Simulation summary

Calculations on the (210) facet of Y₂GeO₅ (Pnma) with DFT (r2SCAN) yield a specific surface energy of 0.87 J/m^2.
Calculations on TlSe-type TlInS₂ (temperature: 600, bands: hse06, carriers: electrons, doping: 19) with perturbation theory (r2SCAN) yield an electronic contribution to the dielectric constant as entered in AMSET of 6.9.
Calculations on MgZrTc4 (P63mc) with DFT (r2SCAN) yield a magnetization M of 0.00 μB/atom.
With r2SCAN+U, we obtain for ZnCo₂O₄ (Fd3̄m) a K0 of 229 GPa.
Calculations on Cu₈GeS₆ (Pmn2₁) with DFT (r2SCAN) yield a magnetization M of 0.00 μB/atom.
With DFT (r2SCAN), we obtain for VBO₄ (P2/c) a calculated bandgap of 3.36 eV.
Calculations on Cs₃InSb₂ (C2/m) with DFT (r2SCAN) yield a shear modulus of elasticity of 4 GPa and a tensile modulus of 11 GPa.
With hybrid DFT (HSE06), we obtain for Sc₄Ga₂O₉ (Cmc2₁) a formation energy from the elements of -3.10 eV atom⁻¹.